The neutral Te vacancy (site 2 of 4) in a sheet of ReTe$_2$ (36-atom cell, Te-rich) was studied in r2SCAN meta-GGA, where its defect formation energy equals 3.17 eV.

Within r2SCAN meta-GGA, Ba$_6$SnGeO$_2$ (space group Fm$\bar{3}$m) is found to have a volume of 31.9 A^3/atom.

Within HSE06 hybrid DFT, PdAuSnBi (space group P3m1) is found to have a calculated band gap of 0.00 eV.

ordered Sr$_{2.5}$Ca$_{0.5}$Zn$_2$ (space group P4/mmm) was studied in PET-OMAD-S (machine-learned potential), where its lowest optical-branch frequency at the BZ center (negative for an imaginary mode) equals 30.67 cm-1.

Pb$_6$Sn$_2$Te$_5$S$_3$ (space group Cm) was studied in DFT (PBEsol), where its heat of formation equals -0.37 eV/atom.

The (010) surface of ZrNbNiP (space group P21/m) (5.3 Å film) was studied in DFT-LDA, where its calculated band gap equals 0.00 eV.

ordered CdS$_{0.6}$Te$_{0.4}$ (100) (space group Imm2) (6.5 Å film) was studied in HISS, where its calculated minimum direct band gap equals 2.864 eV.

Within HISS+SOC, CaTcF$_6$ (001) (space group Fm$\bar{3}$m) (8.3 Å film) is found to have a calculated band gap of 0.00 eV.

Within mTASK, Zn$_2$Si$_2$PAs$_3$ (space group C2) is found to have a calculated largest gap near E$_F$ of 2.099 eV and a calculated ε(lowest unoccupied) − ε(highest occupied) of 2.099 eV.

The neutral Si vacancy (site 2 of 2) in V$_{12}$NiSi$_3$ (space group Pmmm) (32-atom cell, from the pure elements) was studied in PET-MAD-S 1.6 (machine-learned potential), where its defect formation energy equals 4.61 eV.

Within DFT (PBEsol), a (10$\bar{1}$0)-cut slab of Sc$_3$NiAl$_3$Si$_2$ (about 11 Å thick (on the ordered crystal's own axes)) is found to have a vacuum work function of 3.46 eV.

Within LDA (VWN), CaMg$_{11}$Pd (space group C2/m) is found to have a D(E) averaged from about 0.4 eV below to about 0.4 eV above E$_F$ of 0.482 states/eV per atom.